With optB88-vdW//rev-vdW-DF2, we obtain for the dissociation step *RuH(PF$_2$) → *RuH + *PF$_2$ on the (0001) facet of Ru (remark: the same calculation in rev-vdW-DF2 missed its lab check) a reaction barrier measured from the adsorbed reactant of 0.47 eV.

Calculations on the reaction Ta((CH3)3CN)(N(CH3)2)3* → Ta(N(CH3)2)3* + (CH3)3CN* on Al-terminated Al3Ta(110) with r²SCAN+rVV10//rev-vdW-DF2 (remark: the same calculation in rev-vdW-DF2 missed its lab check) yield a reaction barrier measured from the adsorbed reactant of 1.65 eV and a transition-state energy relative to the gas-phase reactant of -1.15 eV.

Calculations on SiH$_2$I$_2$(a) → SiH$_2$I(a) + I(a) on Si-terminated t-MoSi$_2$(112) predosed to a coverage of 12.1 O atoms/nm² (periodic surface cell of 1.24 square nanometres) with r²SCAN+rVV10//rev-vdW-DF2 (remark: the same calculation in rev-vdW-DF2 missed its lab check on clean surfaces' barriers; the surface itself rearranges; the layer has a lower arrangement that the search missed; the barrier may be too high, as the path starts above the reactants' lowest state; the layer rearranges into a higher form than its reference, and a lower one may exist; may include a further rebuilding of the surface) yield a reaction barrier measured from the adsorbed reactant of 3.40 eV and a transition-state energy relative to the separately adsorbed products of 3.56 eV.

With optB88-vdW//rev-vdW-DF2, we obtain for the reaction CH3CH2CHC* → CH3CHCHC* + H* on Si-terminated TiSi(210) (axes b < c < a) (remark: the same calculation in rev-vdW-DF2 missed its lab check) a reaction barrier measured from the adsorbed reactant of 0.44 eV.

With RPBE//rev-vdW-DF2, we obtain for cyclo[CH(SiCl$_2$)CHCHCHCH]* ⟶ (Cp)* + SiCl$_2$* on NbSi$_2$(10$\bar{1}$2) with Si termination a reaction barrier measured from the adsorbed reactant of 0.57 eV.

With rev-vdW-DF2, we obtain for SiN(CH$_3$)$_2$_ad → N(CH$_3$)$_2$_ad + Si_ad on Si-terminated Mo$_3$Si (110) (remark: this method missed its lab check) a reaction barrier measured from the adsorbed reactant of 0.21 eV.

Calculations on loss of a C atom from CNH* to the Al/Co-terminated CoAl(110) surface, leaving NH* + C* with RPBE//rev-vdW-DF2 yield a reaction barrier measured from the adsorbed reactant of 1.45 eV.

Calculations on the elementary step CH$_3$CHCHCH$_2$* + * → CH$_2$CHCHCH$_2$* + H* on Mo(110) with optB88-vdW//rev-vdW-DF2 (remark: the same calculation in rev-vdW-DF2 missed its lab check) yield a reaction barrier measured from the adsorbed reactant of 0.36 eV.

Calculations on the reaction PH3* → PH2* + H* on Al-terminated RuAl(100) with r²SCAN+rVV10//rev-vdW-DF2 (remark: the same calculation in rev-vdW-DF2 missed its lab check; further bonds break past the saddle) yield a reaction barrier measured from the adsorbed reactant of 0.76 eV and a transition-state energy relative to the gas-phase reactant of -0.03 eV.

With rev-vdW-DF2, we obtain for the NiSi(111) surface reaction SiHN(C(CH$_3$)(NCH(CH$_3$)$_2$))(CH(CH$_3$)$_2$) → iPr-amd + SiH (Ni/Si termination, all species adsorbed) (iPr-amd: N,N'-diisopropylacetamidinate) (remark: this method missed its lab check; the surface itself rearranges; the saddle has no imaginary mode on a rigid slab) a reaction barrier measured from the adsorbed reactant of 0.47 eV.

With RPBE//rev-vdW-DF2, we obtain for CH2C(O)CHCHCHC* → CH2C(O)CCHCHC* + H* on Rh(211) a reaction barrier measured from the adsorbed reactant of 0.91 eV.

With RPBE//rev-vdW-DF2, we obtain for the reaction SiI3N(C(CH3)(NCH(CH3)2))(CH(CH3)2)* → SiI2N(C(CH3)(NCH(CH3)2))(CH(CH3)2)* + I* on Si-terminated CoSi2(111) (remark: a lower, chelated state may have been missed; the reactant is unbound in this method, so this means little) a reaction barrier measured from the adsorbed reactant of 0.58 eV.